First-principles data

With WC, we obtain for RuYF6 (R-3m) (using the RuAuF6 cell parameters) a density of states within about 0.2 eV of the Fermi level of 0.834 states/eV per atom, a spin polarisation near the Fermi level of -99.98 % and a largest spin moment on one atom of 0.830 μB.
With GGA-PBEsol, we obtain for IrPd (I41/amd) (on the lattice of IrNi) a density of states within about 0.2 eV of the Fermi level of 0.852 states/eV per atom, a mean Fermi velocity of 5.036 10⁵ m/s, a shear modulus (Hill average) of 230.8 GPa, a Young's modulus (Hill average) of 613.1 GPa, an elastic constant C11 of 805.3 GPa and an elastic constant C12 of 535.2 GPa.
Calculations on TmMg3 (Pm-3m) with HSE (remark: doubtful: the run may have ended in a false, metastable or unconverged electronic or spin state) yield a density of states within about 0.2 eV of the Fermi level of 2.322 states/eV per atom, a spin polarisation near the Fermi level of -74.19 % and a largest spin moment on one atom of 1.592 μB.
Calculations on CaScAu2Ge2 (P-3m1) with r2SCAN-L yield a density of states within about 0.2 eV of the Fermi level of 0.463 states/eV per atom.
Calculations on Pd2SiGe2 (R3m) with GGA-PBEsol yield a density of states within about 0.2 eV of the Fermi level of 0.380 states/eV per atom.
With WC, we obtain for VCo5Cu2 (I4/mmm) (remark: doubtful) a density of states within about 0.2 eV of the Fermi level of 1.295 states/eV per atom, a spin polarisation near the Fermi level of -53.21 % and a largest spin moment on one atom of 1.140 μB.
With HSE, we obtain for Fe3GaAl2 (P4/mmm) (remark: doubtful) a density of states within about 0.2 eV of the Fermi level of 0.166 states/eV per atom and a spin polarisation near the Fermi level of 19.65 %.
With r²SCAN, we obtain for ordered Ta2In0.5Ga0.5 (C2/m) (under biaxial strain of +2% in the (001) plane) a density of states within about 0.2 eV of the Fermi level of 0.795 states/eV per atom, an energy relative to the unstrained cell of 6.692 meV/atom and a mean in-plane stress, positive in tension of 2.895 GPa.
With GGA-PBEsol, we obtain for CaLaIrZn (Amm2) a density of states within about 0.2 eV of the Fermi level of 0.697 states/eV per atom, a mean Fermi velocity of 3.479 10⁵ m/s, a shear modulus (Hill average) of 26.55 GPa, a Young's modulus (Hill average) of 69.85 GPa, a Poisson's ratio (Hill average) of 0.315 and a longitudinal speed of sound in a polycrystal of 3.588 km/s.
Calculations on Ba4Mg3Zn (P4/mmm) (+2.4% biaxial strain in the (001) plane) with r2SCAN+SOC yield a density of states within about 0.2 eV of the Fermi level of 0.800 states/eV per atom, an energy relative to the unstrained cell of 2.979 meV/atom and a mean in-plane stress, positive in tension of 0.516 GPa.
Calculations on Pd2Si (P-62m) (under biaxial strain of +1% in the (10-10) plane) with r²SCAN yield a density of states within about 0.2 eV of the Fermi level of 0.206 states/eV per atom, an energy relative to the unstrained cell of 1.166 meV/atom and a mean in-plane stress, positive in tension of 1.329 GPa.
Calculations on VNi (P4/mmm) (-0.5% axial strain in the [001] direction) with LDA yield a density of states within about 0.2 eV of the Fermi level of 0.951 states/eV per atom and a mean Fermi velocity of 3.637 10⁵ m/s.